Computed values

SrPdSn3 in I4mm, r2SCAN structure | LAK + Boltzmann transport with a constant mean free path (remark: not checked against measurements) | transverse orbital magnetoresistance Δρ/ρ (averaged over three axes, with field times mean free path at 100 T nm) 2.5 % | transverse orbital magnetoresistance Δρ/ρ (averaged over three axes, with field times mean free path at 1000 T nm) 56 % | longitudinal orbital magnetoresistance Δρ/ρ (averaged over three axes, with field times mean free path at 100 T nm) 1.5 % | longitudinal orbital magnetoresistance Δρ/ρ (averaged over three axes, with field times mean free path at 1000 T nm) 22 %
In2O3 (amorphous), In atom (bonded to 5 O; 2.75 Å from the defect) at interstitial H (charge +1; as a hydroxyl; nearest metals In at 2.7 Å, In at 2.8 Å, In at 3.1 Å, In at 3.2 Å and In at 3.2 Å) | r²SCAN (remark: not checked against measurements; a learned potential made the glass; includes a lasting rearrangement of the glass; without the cell's charged background, about 0.2 eV higher per unit of positive charge; with the core hole its sign may differ) | initial-state In 1s binding-energy shift (relative to its element's mean in the defect-free film) 0.07 eV | initial-state In 1s binding-energy shift (relative to the same atom without the defect) 0.03 eV
Cu2O in Pn-3m, interstitial Cr | r²SCAN (remark: a lower state may be missing) | unpaired electrons (charge 0) 4 | local moment on the Cr atom (charge 0, in its PAW sphere) 3.24 μB
amorphous Si3N4 with 4.3 NH2 and 4.3 NH per nm², reaction N-[C2H6ClSi]* + Hf(NMe2)4 → N-Hf(NMe2)3* + [C2H6ClSi]NMe2 (Hf(NMe2)4 = tetrakis(dimethylamido)hafnium) at a full inhibitor layer of dichlorodimethylsilane (bound by SiMe2Cl2 + H* → SiC2H6Cl* + HCl; 2.6 per nm²), 1.16 nm² cell, gas at 10 Pa | transition-state theory on ωB97M-V//r²SCAN+rVV10 (remark: not checked against measurements; from a constrained structure, not a true saddle; its edge-sharing tetrahedra may be unusually reactive; one patch of a glass that a learned potential made; the final products' energy is unknown; the slab has a lower form; with estimated vibrations) | log10 of the net rate per site in s⁻¹, ignoring competing reactions (150 °C) -50.6 | log10 of the net rate per site in s⁻¹, ignoring competing reactions (250 °C) -42.2 | log10 of the net rate per site in s⁻¹, ignoring competing reactions (350 °C) -36.5
a-In-Ga-O (cation ratio In:Ga = 1:1), In atom (with a share of the trapped electrons; neighbours O at 2.13, 2.14, 2.16, 2.31 and 2.61 Å; nearest metal In at 2.96 Å; 3.09 Å from the defect) at interstitial H (charge -1; as a hydroxyl; nearest metals In at 2.4 Å, In at 2.5 Å, Ga at 2.8 Å, In at 2.9 Å and In at 3.0 Å) | HSE06 on r²SCAN geometries (remark: such values missed their lab check, which had only other elements; a learned potential made the glass; it may ionize in a larger cell; metals trap two of the electrons, and in HSE06 such forms are almost never as stable as charge +1; includes a lasting rearrangement of the glass) | quadrupole coupling C_Q of ¹¹⁵In 256 MHz | field-gradient asymmetry η 0.44
N_O in a-InGaZnO4, at an O site originally bonded to In at 2.05 Å, In at 2.06 Å, In at 2.12 Å | r²SCAN (remark: a learned potential made the glass; not checked against measurements, and a related check on crystals missed; a single hole may be bound too weakly; one site in one model; includes a lasting rearrangement of the glass) | transition level below conduction band (+1/0) 1.16 eV | transition level above valence band (+1/0) 0.13 eV
heavily antimony-doped silicon (Fd-3m, 3.12% of sites substituted, 1.5×10²¹ cm⁻³), periodic array of neutral dopants, at the undoped r2SCAN lattice, no spin-orbit coupling | TASK on r²SCAN geometries (remark: the same calculation in HSE06 missed its lab check) | calculated change in the band gap on doping (between the host-like band edges) -0.059 eV
diamond (C), Hf substitutional (Hf_C), with the pure elements as reservoirs | HSE06 (remark: not converged with the cell's size; a hybrid suits this metal reservoir poorly; not checked against measurements) | formation energy with Fermi level at valence band top (charge -1) 18.29 eV
the reaction SiH3SiHSiH3* → SiH3SiH* + SiH3* on Si-terminated MnP-type RhSi(011) (axes b < a < c) | r²SCAN+rVV10//rev-vdW-DF2 (remark: not checked against measurements; an adsorbate has partly split) | reaction energy (each species adsorbed separately) -0.64 eV
a rearranged form of bare β-Ga2O3(010), after adsorbing 2.9 HBr per nm², 1.37 nm² cell | r²SCAN+rVV10 | mean Bader charge (added H bonded to 1 O) 0.62 e | mean H-O bond length (added H bonded to 1 O) 0.964 Å
hydroxyl-terminated monoclinic HfO2(001) with 7.6 bridging OH/nm², loaded with 3.8 HF/nm², 1.05 nm² cell | RPBE//r²SCAN+rVV10 | shift of the vacuum level from the unmodified surface (against the potential deep in the slab) 0.22 eV
gaseous CuC10H17N2, the monomer of Cu2(C10H17N2)2 (C10H17N2 has SMILES CC1(C)CC2CC(C)(C)[N-]C2=N1), from the crystal with space group Pbca, 4 formula units per primitive cell | rev-vdW-DF2 | dipole moment 2.90 D | lowest harmonic wavenumber 45 cm-1
bare copper(111), reaction Hf(OiPr)4 → C12H27HfO4* + H* (by C-H scission; Hf(OiPr)4 = tetraisopropoxohafnium) at a full inhibitor layer of butanethiol (bound by BuSH → C4H9S* + ½ H2; 6.1 per nm²), less one molecule per cell,, 1.48 nm² cell | optB88-vdW//r²SCAN+rVV10 (remark: not checked against measurements; an unconfirmed saddle) | transition-state energy (relative to the separated reactants) 0.61 eV | activation barrier (from the adsorbed state) 1.87 eV | shift of the transition-state energy by the inhibitor (inhibited less uninhibited surface, each at its best site) 1.30 eV
gas-phase dissociative electron attachment e⁻ + AlMePh → AlPh + CH3⁻ | PBE0-D3(BJ)//ωB97X-D3(BJ) (remark: not checked against measurements) | thermochemical threshold energy at 0 K 2.05 eV
gas-phase reaction ZrF2(OH)2 → ZrF2(OH) + OH | a collision-limit estimate on ωB97M(2)//PBE0-D3(BJ) (remark: not checked against measurements) | log10 of an upper bound on the high-pressure rate constant in s⁻¹ (200 °C) -41.3 | log10 of an upper bound on the high-pressure rate constant in s⁻¹ (300 °C) -31.1 | log10 of an upper bound on the high-pressure rate constant in s⁻¹ (400 °C) -24.0
gaseous CHF2I⁺, doublet, cation of: difluoroiodomethane | ωB97X-D3(BJ) | zero-point energy 0.602 eV | lowest harmonic wavenumber 171 cm-1 | highest harmonic wavenumber 3181 cm-1
cubic Pt in Fm-3m, unsupported (110) film with a thickness of 1.11 nm, made, 8 atomic layers | RPBE on rescaled PBEsol geometries | density of states at the Fermi level 2.39 states/(eV atom)
rhombohedral TiZrPb2O6 in R3m, Al at an interstitial site (Al_i) | HSE06 (remark: a lower state may be missing; a charge may not be stable; this method missed its lab check on levels) | emission width at 300 K (hole capture at charge +2) 0.68 eV
B4-type AlN with 16.7% of its cation sites occupied by Sc, columnar dopant ordering along the c axis, stress-free, Al40Sc8N48 cell, lowest unconstrained path found for polarization reversal in 48 formula units | HSE06 on r²SCAN+rVV10 geometries | calculated band gap (at the transition state) 4.33 eV
the reaction SiHN(CH3)2* → SiN(CH3)2* + H* on Ni-terminated δ-Ni2Si(100) (axes b < a < c) | RPBE//rev-vdW-DF2 (remark: not checked against measurements) | reaction energy (each species adsorbed separately) 0.18 eV
methylated a-SiO2 (SiOCH model) with 2.8 Si-CH3 and 1.4 OH per nm², tricarbonyl(2,3-dimethylbutadiene)ruthenium adsorbed, 1.45 nm² cell | transition-state theory on optB88-vdW//r²SCAN+rVV10 (remark: not checked against measurements; one patch of a glass that a learned potential made; the slab may have a lower form) | log10 of the rate constant of molecular desorption in s⁻¹ (150 °C) 9.3 | log10 of the rate constant of molecular desorption in s⁻¹ (250 °C) 11.1 | log10 of the rate constant of molecular desorption in s⁻¹ (350 °C) 12.3 | log10 of the rate constant of molecular desorption in s⁻¹ (450 °C) 13.1
gas-phase reaction BCl2(NH2) → BCl(NH2) + Cl | a collision-limit estimate on PBE0-D3(BJ) (remark: not checked against measurements) | log10 of an upper bound on the high-pressure rate constant in s⁻¹ (200 °C) -37.5 | log10 of an upper bound on the high-pressure rate constant in s⁻¹ (300 °C) -28.0 | log10 of an upper bound on the high-pressure rate constant in s⁻¹ (400 °C) -21.3
clean RuAl(110) slab, C atom (bonded to 3 H and Al) of intact adsorbed AlMe2Cl, coverage 1.00 per nm² | RPBE ΔSCF on r²SCAN+rVV10 geometries (remark: not checked against measurements; at best metastable, as a reacted form is lower) | core-level C 1s binding-energy shift (relative to C bonded to 3 H and Al in gaseous AlMe2Cl, after adding the adsorbate-free surface's work function) -2.17 eV
bare monoclinic-phase ZrO2 (-111) substrate, Si atom (in C3H9Si; bonded to 3 C, and to O of the surface) of reacted SiHMe3 (split into C3H9Si (on O) and H (on Zr)), coverage 0.75 per nm² | HSE06 ΔSCF on r²SCAN+rVV10 geometries (remark: its lab check passed, but had no case like this; other products may be lower) | core-level Si 2p3/2 binding energy (from the vacuum level of the adsorbate-free surface, calibrated to one measured line) 106.05 eV
amorphous In-Ga-Zn oxide (In:Ga:Zn = 4:2:3), O atom (bonded to 4 In; 2.44 Å from the defect) at an O vacancy holding two H (charge +2; as one H on metal and a hydroxyl; the missing O was bonded to 3 In; nearest metals In at 2.1 Å, In at 2.5 Å, Zn at 2.8 Å, In at 2.9 Å and Zn at 3.4 Å) | LAK on r²SCAN geometries (remark: such values missed their lab check; a learned potential made the glass) | quadrupole coupling C_Q of ¹⁷O 2.69 MHz
orthorhombic Pca2_1 ZrO2:Al (6.25% of cation sites) with compensating vacancies on 1.56% and additional uncompensated vacancies on 1.56% of the O sites, stress-free, one quasi-random Zr30Al2O62 cell, uniform polarization reversal with oxygen crossing the cation planes, through Pbcm | r²SCAN+rVV10 (remark: this method missed its lab check; real films switch at far lower fields) | intrinsic coercive field from the path's steepest slope (forward) 15.0 MV/cm | intrinsic coercive field from the path's steepest slope (backward) 12.0 MV/cm
bare Co(0001), surface Co atom (bonded to H and 9 Co; level with the adsorbate-free surface's top heavy atom; one of 3 alike) beside adsorbed atomic H, coverage 1.19 per nm² | r²SCAN+rVV10 | bond length Co-H 1.75 Å | shortest bond length Co-Co 2.41 Å | longest bond length Co-Co 2.48 Å
SiHCl3 + AlCl3 → SiCl4 + AlHCl2 (gas-phase ligand exchange) | r²SCAN-D4//ωB97X-D3(BJ) (remark: not checked against measurements) | activation enthalpy at 298 K (from separated reactants, singlet path) 75.0 kJ/mol
amorphous oxide with a metal composition of In:Ga:Zn = 2:2:1, In atom (bonded to 6 O at 2.07 to 2.59 Å), defect-free, quenched sample 2 | r²SCAN with semicore states (remark: such values missed their lab check, which had only other elements; a learned potential made the glass) | quadrupole coupling C_Q of ¹¹⁵In 286 MHz
rock-salt MgO with 4 Be for Mg in 16 formula units, one quasi-random cell, (111) film clamped to the lattice of TiN, space group P1, pseudocubic axes a ≤ b ≤ c, single domain at 0 K and fixed strain | r²SCAN+rVV10 with PBEsol's Born charges and ε∞ (remark: this method missed its lab check; for one orientation of the dopants; r2SCAN+rVV10 misses the rise in permittivity seen in real (Be,Mg)O films) | mean static permittivity 10.0 | static permittivity normal to the film 9.51 | static permittivity along a 9.65 | static permittivity along b 10.1 | static permittivity along c 10.3
otherwise H-terminated Si(110), band of the Si-H stretch of SiH bonded to Ge and two Si (one mode per cell) at the reacting site before the step SiH2Cl* → SiH* + HCl(g) (at two bonded surface atoms (Ge-SiH2Cl and Ge-H)), 1.3 nm² cell | rev-vdW-DF2 (remark: not checked against measurements) | infrared intensity (per cell, field normal to the surface) 5.0 km/mol
amorphous oxide with a metal composition of In:Ga:Zn = 2:1:1, Ga atom (neighbours O at 1.84, 1.85, 1.86, 2.08 and 2.11 Å; nearest metal Zn at 2.87 Å; 2.54 Å from the defect) at interstitial H (charge +1; as a hydroxyl; nearest metals Zn at 2.5 Å, Ga at 2.5 Å, In at 2.6 Å, Ga at 2.7 Å and In at 2.8 Å) | r²SCAN ΔSCF (remark: not checked against measurements; a learned potential made the glass; without the cell's charged background, about 0.2 eV higher per unit of positive charge) | core-level Ga 2p binding-energy shift (relative to its element's mean in the defect-free film) 0.13 eV